PbSi₃C₄ in P3m1, no. 156 (+1.5% axial strain in the [112̄0] direction) was studied in MACE-MPA-0 (machine-learned potential) (remark: without LO-TO splitting), where its highest phonon wavenumber at q = 0 (without LO–TO splitting) equals 782 cm^-1.